DFT results

GAM gives BaRaPdO3 (C2/c, No. 15) (remark: doubtful: the cell and its end members may not have kept one structure) an energy of mixing ΔE_mix (reference states: Ra2PdO3 and Ba2PdO3, both in space group Immm) of 5.412 meV atom⁻¹.
hybrid DFT (HSE06) gives BaRa3Pd2O6 (C2, No. 5) (remark: doubtful: the cell and its end members may not have kept one structure) an energy of mixing ΔE_mix (reference states: Ra2PdO3 and Ba2PdO3, both in space group Immm) of 2.834 meV atom⁻¹.